| formula | case | functional | remark | result |
|---|---|---|---|---|
| STHs (O-O peroxide defect, q = +2) in a-In-Zn-O (In/Zn = 5/1) | on atoms up to a few Å from a valence-band-edge O atom initially bound to Zn at 1.90 Å and to In at 2.09 and 2.22 Å | HSE06 (relaxed in HSE06) | a learned potential made the glass; not checked against measurements, and a related check on crystals missed; one site in one model | effective correlation energy U -0.83 eV |
| clean copper (111) surface | reaction [CH3S]* + HfCp(NMe2)3 → NMe2* + [CH3S]Hf(C5H5)(NMe2)2 (HfCp(NMe2)3 = (cyclopentadienyl)tris(dimethylamido)hafnium) at a full inhibitor layer of methanethiol (bound by MeSH → CH3S* + ½ H2; 6.1 per nm²), less one molecule per cell,, A = 1.48 nm² per cell | r2SCAN+rVV10 | - | TS bond length of the reacting Hf–S pair 2.62 Å; TS bond length of the reacting Hf–N pair 3.69 Å; TS bond length of the reacting N–Cu pair 1.95 Å |